Calculated properties

compound  symmetry  theory  remark  formation energy [eV per atom]  experiment
Bi4 Ge1 Sn1 Te8  C2/m, No. 12  LDA  -  -0.2  -
LiBiO3 (lithium bismuthate)  R-3, No. 148  PBE  -  -1.2  -
Bi1 Cu1 Ga1 I1  P63mc, No. 186  PET-OMAD-S (machine-learned potential)  -  0.2  -
LiCu3In2  P63/mmc  PW91  doubtful: it includes the strain energy of another functional's geometry  0.0  -
K1 Sb1 Sn1  P63mc, No. 186  PET-OMAD-S+D3(BJ) (machine-learned potential)  -  -0.4  -
Ge1 Hf1 O8 Si1 Zr1  Cm, No. 8  vdW-DF  doubtful: it includes the strain energy of another functional's geometry  -2.8  -
Bi2InGaO6  P-6m2  PBE  -  -1.4  -
Hf2 N4 Si1  I-42d, No. 122  PBE  -  -1.4  -
InGaN2  P3m1  SevenNet-l3i5+D3(BJ) (machine-learned potential)  -  -0.3  -
Mn5Si3-type Zr5Si3  P63/mcm, No. 193  LDA  -  -0.9  formation enthalpy = -147 kcal/mol (298 K)
CoGaSn  I4mm  PBEsol  -  0.0  -
PtAg  Pm  PBEsol  -  0.0  -
Cu1 O3 Pb1 Sr1  Imm2, No. 44  SevenNet-l3i5 (machine-learned potential)  -  -1.5  -
ordered Nb0.5Ta0.5N  P-6m2, No. 187  MACE-MPA-0 (machine-learned potential)  -  -1.1  -
F2 H1 In1  P4/mmm, No. 123  SevenNet-l3i5 (machine-learned potential)  -  -1.6  -
Bi2 O6 Pb1 Ti1  R3, No. 146  revPBE  doubtful: it includes the strain energy of another functional's geometry  -1.5  -
Cd1 O4 Sc2  Fd-3m, No. 227  PW91  -  -2.9  -
Cl6 Gd3 N1  P-1, No. 2  PBE+U  -  -2.6  -
Al3 B1 Ga2 N6  P3m1, No. 156  r²SCAN  -  -1.1  -
ordered Ir2Ge0.5Si0.5  R-3m, No. 166  PET-OMat-S (machine-learned potential)  -  -0.2  -
Na2 O9 Si3 V1  R3, No. 146  PBE+U  -  -2.9  -
S2 Se2 Sn1 Zr1  P3m1, No. 156  TPSS  doubtful: it includes the strain energy of another functional's geometry  -0.7  -
AlBNAs  P-6m2  PET-MAD-S 1.6+D3(BJ) (machine-learned potential)  -  -0.3  -
Al3B5C  Amm2  revPBE  doubtful: it includes the strain energy of another functional's geometry  0.1  -
Ge2 Sc2 Se5  P-3m1, No. 164  rev-vdW-DF2  -  -1.0  -
Mo1 N2 V1  P3m1, No. 156  r²SCAN  -  -0.9  -
F11 Tm1 V2  I4/mcm, No. 140  PBE+U  -  -3.4  -
Hf1 Pd1 Si1  Pnma, No. 62  PBE  doubtful: it includes the strain energy of another functional's geometry  -0.9  -
Cd2 Mg6 S7 Se1  Cm, No. 8  PBEsol  -  -1.2  -
Co1 P2 Zr1  P4/nmm, No. 129  PBE  -  -1.0  -
Co2 Cr1 Fe1 P2  P-62m, No. 189  PBE  -  -0.5  -
Pt3In3Ga2  Pmm2  PET-OMat-S (machine-learned potential)  -  -0.3  -